DFT results

Crystal, System, Method, Remark, Relative enthalpy ΔH at 298 K (isolated reactants taken as zero) [kJ/mol]
entrance-channel complex of the gas-phase SiH₂F₂ + AlH₃ → SiH₃F + AlH₂F exchange reaction, S = 0, ωB97M-V//ωB97X-D3(BJ), not checked against measurements, -37.3
an intermediate of the gas-phase ligand exchange TaH(CH3)2Cl2 + AlH3 → TaH2(CH3)Cl2 + AlH2(CH3), "singlet, with both the old and the new bonds", ωB97M-V//ωB97X-D3(BJ), not checked against measurements, -91.2